First-principles data

Calculations on BaSrZr2O6 [P4/mmm] with DFT (PBEsol) yield an electron band mass of 0.48 m₀.
With DFT (PBEsol), we obtain for In$_{4}$GeTe$_{3}$ [I4/mmm, tetragonal] a formation energy per atom of -0.15 eV/atom.
With r2SCAN+rVV10, we obtain for HfPtS$_{3}$Te [P3m1, trigonal] (+4.5% uniaxial deformation along [0001], cell otherwise fixed) (remark: doubtful) a direction-averaged hole mass m$_{h}$ (harmonic mean) of 2.479 m₀.
Calculations on the cobalt platinum germanide Co$_{6}$PtGe$_{4}$ [P3m1, trigonal] with DFT (r2SCAN) (remark: doubtful; without LO-TO splitting) yield a maximum zone-center phonon frequency (no LO-TO splitting) of 309 cm⁻¹.
Calculations on the nickel hafnium silicide Ni$_{4}$HfSi$_{3}$ [Cmm2, orthorhombic] with DFT (r2SCAN) yield a formation energy per atom of -0.37 eV/atom.
With r2SCAN+rVV10, we obtain for the tantalum nickel germanide TaNiGe [P4/nmm, tetragonal] an electronic DOS in a window of about ±0.2 eV centered on the Fermi energy of 0.755 states/eV per atom.
Calculations on Ga$_{4}$Al$_{2}$PSb$_{5}$ [P3m1, trigonal] (+2.25% uniaxial deformation along [1$\bar{1}$00], cell otherwise fixed) with HSEsol yield a computed min. direct gap of 0.231 eV.
Calculations on the zirconium manganese germanide ZrMnGe [I4/mmm, tetragonal] (+2.25% [001] uniaxial strain) with BEEF-vdW yield a mean atomic volume of 16.8 Å3/atom.
With DFT (r2SCAN), we obtain for the Pd-Cd compound PdCd$_{2}$ [C2/m, monoclinic] an electronic DOS in a window of about ±0.2 eV centered on the Fermi energy of 0.343 states/eV per atom.
With DFT (PBEsol), we obtain for the lanthanum manganese oxide La$_{3}$Mn$_{2}$O$_{7}$ [I4/mmm, tetragonal] (remark: doubtful) a Voigt–Reuss–Hill shear modulus of 74.77 GPa, a polycrystalline Young's modulus (Hill) of 195.0 GPa, a C11 of 293.2 GPa, a C12 of 90.92 GPa, a C13 of 112.1 GPa and a C33 of 277.5 GPa.
Calculations on the zirconium tantalum carbide ZrTa$_{6}$C$_{7}$ [C2/m, monoclinic] (biaxially strained by +2% in the (001) plane) with DFT (r2SCAN) yield an a of 14.14 angstrom, a b-axis length of 3.242 angstrom, a cell parameter along the c axis of 7.729 angstrom, a volumetric mass density of 12.79 g/cm3, an average distance from each atom to its closest neighbor of 2.245 angstrom and a shortest Zr–neighbor distance in the first coordination shell of 2.310 angstrom.
Calculations on the Nb-Au compound NbAu$_{4}$ [I4/m, tetragonal] with hybrid DFT (HSE06) yield a lowest optical phonon frequency at Γ (imaginary shown as negative) of 81.80 cm⁻¹.
Calculations on VMo$_{2}$SiN$_{2}$ [P4mm, tetragonal] with DFT (LDA) yield a computed electronic band gap of 0.00 eV.
Calculations on Sc5Sb [Cmmm] (on the lattice of Ti5Sb) with DFT (r2SCAN) yield an average distance from each atom to its closest neighbor of 2.841 angstrom and an average of the 12 shortest interatomic distances from the Sc site of 2.933 angstrom.
With DFT (r2SCAN), we obtain for RhPt3 [Pm-3m] (+2.4% biaxial strain in the (001) plane, other dimensions held) a lowest optical phonon frequency at Γ (imaginary shown as negative) of 108.8 cm⁻¹.
With DFT (r2SCAN), we obtain for Si$_{7}$C [Pm, monoclinic] a mean atomic volume of 17.3 Å3/atom.
Calculations on PbS (lead sulfide) [Cmcm, orthorhombic] with mBJ yield an electron band mass of 0.28 m₀. In the lab, PbS (halite, Fm-3m) shows an electron mass of 0.16 m_e (density-of-states).
Calculations on In$_{5}$AlAs$_{4}$Sb$_{2}$ [P3m1, trigonal] with DFT (PBEsol) yield a mean atomic volume of 29.3 Å3/atom.
With DFT (r2SCAN), we obtain for the hafnium scandium copper silicide HfScCu$_{2}$Si$_{2}$ [P2$_{1}$/m, monoclinic] (biaxially strained by +2.4% in the (100) plane, cell otherwise fixed) (remark: doubtful) a strain energy of 17.98 meV per atom.
Calculations on LiAg$_{2}$PS$_{4}$ [I$\bar{4}$2m, tetragonal] with DFT (PBEsol) yield a C13 of 47.54 GPa, a C33 of 70.80 GPa, a C44 of 21.66 GPa, a ν$_{VRH}$ of 0.372, a v$_{L}$ (polycrystal) of 4.271 km/s and a speed of sound (shear waves, polycrystal) of 1.931 km/s.
Calculations on tetragonal perovskite strontium hafnate (external pressure of 3 GPa) with DFT (r2SCAN) yield an electron band mass of 0.62 m₀.
With DFT (PBEsol), we obtain for the V-Mn compound VMn$_{3}$ [Pm$\bar{3}$m, cubic] a bulk modulus K of 274 GPa.
With DFT (LDA), we obtain for the Fe-Co compound FeCo$_{3}$ [P4/mmm, tetragonal] (remark: not the ground state; doubtful) an electronic DOS in a window of about ±0.4 eV centered on the Fermi energy of 1.675 states/eV per atom, a max. atomic spin moment m$_{s}$ of 1.599 Bohr magnetons, an E$_{MAE}$ (easy axis > 0) of 0.019 meV per atom, a volumetric magnetocrystalline anisotropy K$_{mc}$ (positive for easy axis, negative for easy plane) of 0.307 MJ/m³ and an orbital contribution to the magnetic moment of the most magnetic element of 0.045 Bohr magnetons.
Calculations on the copper cobalt iodide Cu$_{2}$CoI$_{4}$ [Fmm2, orthorhombic] (biaxially strained by +2.25% in the (001) plane) with PBEsol+DMFT yield a computed electronic band gap of 2.63 eV.
With PET-MAD-S 1.6 (machine-learned potential), we obtain for Ag$_{2}$SiTe$_{3}$ [Imm2, orthorhombic] a mean atomic volume of 30.6 Å3/atom.
With MACE-MPA-0 (machine-learned potential), we obtain for the barium hafnium selenide Ba$_{5}$Hf$_{4}$Se$_{13}$ [I4/mmm, tetragonal] a mean atomic volume of 29.5 Å3/atom.
Calculations on InAl$_{2}$BSb$_{4}$ [P$\bar{4}$m2, tetragonal] (cell parameters taken from InGa$_{2}$BSb$_{4}$) with hybrid DFT (HSE06) yield a computed electronic band gap of 0.45 eV.
With BEEF-vdW, we obtain for the iron aluminum germanide Fe$_{2}$AlGe [Fmm2, orthorhombic] (treated as non-magnetic) (remark: doubtful: it includes the strain energy of another functional's geometry) a ΔE relative to the FM-initialized calculation of 0.36 meV per Fe atom.
With HSEsol, we obtain for the Cr-Ru-Ir-Ga compound CrRuIrGa [R3m, rhombohedral] (-2% [1$\bar{1}$00] uniaxial strain) a magnetization M of 0.00 μB per atom.
With DFT (PBEsol), we obtain for the Li-Cu compound Li$_{8}$Cu [C2/m, monoclinic] (cell parameters taken from Ag$_{8}$Cu) an average distance from each atom to its closest neighbor of 2.674 angstrom and an average of the 12 shortest interatomic distances from the Li site of 2.858 angstrom.
Calculations on SrCu2SiTe4 [I222] with PET-MAD-S 1.6 (machine-learned potential) yield a lowest optical phonon frequency at Γ (imaginary shown as negative) of -44.97 cm⁻¹.
With DFT (PBEsol), we obtain for the Ti-Pt-Al compound TiPt$_{2}$Al [P4/mmm, tetragonal] (biaxially strained by -3% in the (001) plane, cell otherwise fixed) (remark: without LO-TO splitting) a maximum zone-center phonon frequency (no LO-TO splitting) of 391 cm⁻¹.